Formula & Space group & Theory & Index of refraction (GGA-PBEsol) & Δn (PBEsol) \\
\hline
ScHgRbSe$_3$ & #63 & PBEsol, on the structure from r2SCAN+rVV10, of the electrons alone & 2.729 & 0.796 \\
Cs$_2$SiSb$_2$ & #72 & PBEsol, on the structure from r2SCAN+rVV10, of the electrons alone, at long wavelengths & 2.732 & 0.781 \\
VLiO$_3$ & #12 & PBEsol, on the structure from r2SCAN+rVV10, of the electrons alone, at long wavelengths & 2.148 & 0.497 \\
Li$_3$Br$_3$Cl$_2$O$_4$ & #5 & PBEsol, on the structure from r2SCAN+rVV10, of the electrons alone, at long wavelengths & 1.790 & 0.523 \\
Sr2SnSe3 & Imm2 & PBEsol, on the structure from r2SCAN+rVV10, of the electrons alone, at long wavelengths & 2.828 & 0.276 \\